We ran RPBE//rev-vdW-DF2 on the reaction Ir(acac)(CO)2* → Ir(CH3C(O)CC(CH3)O)(CO)2* + H* on Ir(111) precovered with 5.0 O per nm² (1.61 nm² cell, acac: acetylacetonate) (remark: the clean surface's cell may differ in width) and found that its coverage-induced shift of the transition-state energy from its clean-surface value, both relative to the gas phase is 1.01 eV.

We ran TASK on V_O with added F near the a-Al₂O₃/a-SiO₂ interface (z = 0.6 Å into amorphous Al₂O₃, with z = 0 at interface 1) (remark: one site in one model; shallow levels aren't counted; includes a wider rearrangement of the stack) and found that its q(EF = E_VBM), a-Al₂O₃ is 1 e and its stable charge state with the Fermi level at the conduction band minimum of a-Al₂O₃ is -1 e.

We ran HSE06 ΔSCF on r2SCAN+rVV10 geometries on a Cl atom (in Cl3Si; bonded to Si; one of 2 alike) of reacted SiCl4 (split into Cl3Si (on O and Zn) and Cl (on Ga)) on clean amorphous InGaZnO₄ surface (0.86 nm⁻² coverage) (remark: its lab check passed, but had no case like this; one small patch, and a learned potential made the glass; other products may be lower) and found that its binding energy Eb of the chlorine 2p3/2 level with respect to the vacuum level of the surface without adsorbates (calibrated to one measured line) is 205.92 eV.

When cyclo[C(CH2CH3)CH2CH2CHCH] adsorbed on Ru(10-15) is calculated with rev-vdW-DF2 (remark: this method missed its lab check), the ΔE_form (ref. CH₄(g) and H₂(g)) is 3.92 eV.